DFT results

With HSE06, we obtain for the (001) surface of Sc3SiSe in P21/m (15.1 Å film) a calculated VBM–CBM gap of 0.00 eV.
With PBEsol, we obtain for a Cl-on-Br substitution (Cl$_{Br}$) in a sheet of Cu$_{2}$MoBr$_{6}$ (1/24 substitution) a total magnetization of the cell of 8 μ_B and a maximum spin magnetic moment on a single atom of 1.658 μ_B.